Computed values

titanium chromium nitride TiCrN2 (P4/mmm), (110) slab, 6.2 Å thick film / DFT (PBE) (remark: doubtful: it includes the strain energy of another functional's geometry) / surface energy 1.08 J/m2
WNbS2Se2 (P3m1), chromium substituting for niobium, 1 of 4 replaced / vdW-DF-cx / density of electronic states g(E) within roughly 0.4 eV on either side of the Fermi level 0.309 states/eV per atom / spin polarisation of the electronic states near the Fermi level -27.10 % / total spin magnetic moment of the cell 1.774 Bohr magnetons / maximum local spin moment 1.446 Bohr magnetons
ZrNb3C2N2 (P3m1) / PET-OMat-S (machine-learned potential) / incompressibility 268 GPa
zirconium oxide ZrO2 (P42/nmc), phosphorus substituting for oxygen, 1 of 16 replaced / DFT (LDA) / total spin magnetic moment of the cell 0.999 Bohr magnetons / maximum local spin moment 0.218 Bohr magnetons
orthorhombic PtSi (Pnma), neutral vacancy on the silicon sublattice, 32 atoms per supercell / DFT (PBEsol) / average outward displacement of the defect's nearest neighbors -0.009 Å / largest displacement of a host atom 0.152 Å
ZrSSe (P3m1), atomically thin sheet, layer number N = 1 / HSE06@PBE / CBM depth below vacuum 4.74 eV
Sb3GaSe3STe2 (Cm) / r2SCAN+D3(BJ) / ρ 5.762 g cm⁻³ / mean nearest-neighbour (NN) spacing 2.669 Å / lattice constant a 19.09 Å / cell parameter along the b axis 4.003 Å / cell parameter along the c axis 7.267 Å / conventional unit-cell parameter β 95.37 degrees
In4SbAs3 (P-43m) / optB88-vdW / volume per atom 31.6 A^3/atom
TaGeSi (P3212) / DFT (r2SCAN) / density of electronic states g(E) within roughly 0.2 eV on either side of the Fermi level 0.357 states/eV per atom
GeSi3O8 (C2), Sn substituting for Si (site 1 of 2), 1 in 6 / HSE06@PBE / theoretical maximum bandgap in the neighbourhood of the Fermi energy 5.921 eV / theoretical energy gap between occupied and unoccupied states 5.921 eV
BeZn2S2Te (Imm2), neutral vacancy on the tellurium sublattice, 30-atom host supercell, chemical potentials taken from the elemental phases / DFT (r2SCAN) (remark: doubtful: it includes the strain energy of another functional's geometry) / formation energy E_f 2.45 eV
Bi3SbSe3Te3 (Pm), atomically thin sheet, layer number N = 1 / PBE0@PBE / theoretical direct band gap 2.400 eV
niobium selenide NbSe2 (P63/mmc) / PET-OMAD-S (machine-learned potential) (remark: doubtful: it includes the strain energy of another functional's geometry) / enthalpy of formation -0.88 eV atom⁻¹
Zn5SSe2Te2 (R3m) / AM05 / reciprocal of the direction-averaged inverse hole effective mass 0.258 m_0
Hf2SnSiO8 (I-4m2), Zr substituting for Sn, 1 in 4 / DFT (LDA) / theoretical maximum bandgap in the neighbourhood of the Fermi energy 3.700 eV / theoretical energy gap between occupied and unoccupied states 3.700 eV
gallium aluminum nitride Ga2AlN3 (P3m1), (11-20) slab, 4.8 Å thick film / DFT (PBE) / CBM depth below vacuum 4.13 eV